First-principles data

## Co (P6_3/mmc, no. 194), helium interstitial defect (He_i), FM, alternative low-energy site, He with 4 Co neighbors, 1.39 Å from the closest perfect-lattice Co position
RPBE results
Bader charge on He: -0.13 e
He Bader volume: 3.6 Å^3
He site moment, m(He): 0.02 Bohr magnetons
change in total magnetic moment relative to the perfect crystal: -0.2 Bohr magnetons

## glassy AlOF, ligand transfer F* + SOCl2 → Cl* + SOFCl, which hands Cl to a top Al atom (originally bonded to 4 F and 2 O), 1.39 nm² slab cell
r²SCAN+rVV10 results
remark: not checked against measurements; includes a rearrangement after desorption; one site of one small amorphous model; the starting site has a lower form
product desorption energy: -0.13 eV

## Sn in place of one Si atom 5.4 Å below the Si-terminated C49-TiSi2(021) surface, axes a < c < b
BEEF-vdW on rescaled rev-vdW-DF2 geometries results
remark: the same calculation in rev-vdW-DF2 missed its lab check on pure metals; the real surface would probably be partly covered by its own adatoms
substitutional energy of Sn at the Si site (reference states: crystalline α-Sn and Si): 1.72 eV

## methylated silica glass (SiCOH) with three Si atoms per methyl group (simulation cell Si30C10O55H30), reaction Si-CH3 + CH3OH → Si-OCH3 + CH4 of one molecule with one Si-CH3 bond, mean from a sample of 3 typical bonds
PBE0-D3(BJ) on r²SCAN+rVV10 geometries results
remark: barely checked against measurements; the glass is a bond-switching model; probably about 0.2 eV too low, to judge by coupled cluster on molecules
reaction barrier measured from the free molecule and the empty glass: 1.70 eV
barrier height from the molecule's lowest-energy configuration adjacent to the bond: 2.00 eV

## oxidative attack of Br2 on the Ge–Se bond of the GeH2(OH)–SeGeH3 cluster model of GeSe in water, 3 additional explicit water molecules, 1 M etchant, stepwise oxidation
ωB97M-V/SMD//B3LYP-D4 results
remark: this method missed its lab check; no saddle was found, so a constrained structure stands in for it
Eel(TS1, Se-Br formation) − Eel(separated reactants): -37.1 kJ mol⁻¹
electronic energy of the second transition state relative to the separated reactants (Ge-O forms, Ge-Se breaks and Br-Br breaks): -57.8 kJ/mol

## β-Si3N4, boron-carbon pair (B_Si–C_N), N site surrounded by 3 Si atoms averaging 1.74 Å away, m_tot(q = -1) = 1 μB, m_tot(q = -2) = 0 μB, q = -1 not in its ground-state configuration
DD-r²SCAN results
remark: the pair isn't bound at some charges; such values missed their lab check
FWHM at 0 K of the luminescence from electron capture by a centre of charge -1: 0.63 eV
emission FWHM at 0 K for hole capture in charge state -2: 0.65 eV

## tetragonal PbTiO3 (P4mm, no. 99), phosphorus-for-oxygen substitution (P_O), at the 2c position, 2 × Ti at ⟨d⟩ = 1.97 Å
HSE06 results
remark: an unsure finite-size correction; the host's gap is unsure; not checked against measurements
(7+/5+) defect level above the top of the valence band: 1.59 eV
(7+/5+) defect level below the bottom of the conduction band: 1.53 eV

## O-vacancy defect near the interface of an amorphous La2O3 film on amorphous HfO2, distance to interface 2 = 0.4 Å, in a-HfO2, nearest neighbors 3 × Hf, 1 × La
HSE06 results
remark: one site in one model; the glass itself may hold the carrier; not converged with the cell's size; this method missed its lab check
-1/-2 CTL referenced to the VBM of amorphous La2O3: 4.28 eV
energy from the -1/-2 transition level up to the amorphous La2O3 CBM: 0.45 eV
-1/-2 CTL referenced to the VBM of amorphous HfO2: 5.02 eV
energy from the -1/-2 transition level up to the amorphous HfO2 CBM: 0.53 eV

## (-111)-oriented monoclinic HfO2 after surface hydroxylation (2.3 × 10¹⁴ terminal and 2.3 × 10¹⁴ bridging OH groups/cm²), Ru atom (bonded to 8 C) of intact adsorbed RuCpEt(CO)2, surface coverage 0.76 nm⁻²
r²SCAN+rVV10 results
shortest Ru–C bond: 1.82 Å
max. Ru-C bond distance: 2.30 Å
height above the topmost non-hydrogen atom of the adsorbate-free surface: 2.5 Å

## TS2 for cleavage of the Y–O bond of the Y2O3 model cluster YCl2(H2O)-OY(OH)2(H2O) by H3PO4 in water, 3 further explicit waters, etchant at 1 mol/L, a path on which the metal first binds the new group; at this point: Y-O forms
ωB97M-V/SMD//B3LYP-D4 results
Wiberg bond index of the Y–O bond to the leaving group: 0.44
IAO net charge q(Y) of the central atom: 1.20 e
leaving O atom charge (IAO): -0.81 e
Wiberg index of the developing Y···O bond: 0.08

## a-Ga-Zn-O (cation ratio Ga:Zn = 1:1), O atom (bonded to 2 Ga and 2 Zn at 1.85 to 2.08 Å), pristine, quenched model 4
LAK on r²SCAN geometries results
remark: such values missed their lab check; a learned potential made the glass
oxygen-17 quadrupolar coupling C_Q: 1.97 MHz

## Pca2₁ HfO2 with 6.25% La on cation sites and compensating vacancies on 1.56% of O sites, dopants filling adjacent cation planes perpendicular to the b axis in turn, σ = 0, Hf30La2O63 cell, lowest unconstrained +P → −P path found for 32 f.u.
PBEsol results
remark: not checked against measurements
ferroelectric switching barrier: 47.2 meV per formula unit